First-principles data

gaseous Ru(CO)4(SMe2), name: tetracarbonyl(dimethyl sulfide)ruthenium
functional: ωB97M-V//ωB97X-D3(BJ)
Ru 4d component of the MO hosting the attached electron after dissociation of the anion: 35 %
C 2p component of the MO hosting the attached electron after dissociation of the anion: 29 %
O 2p component of the MO hosting the attached electron after dissociation of the anion: 13 %
C 2s component of the MO hosting the attached electron after dissociation of the anion: 12 %
contribution from outside the free atoms' occupied shells to the added electron's orbital in the fragmented anion: 8 %
rms radius of the added electron's orbital after fragmentation of the anion: 2.0 Å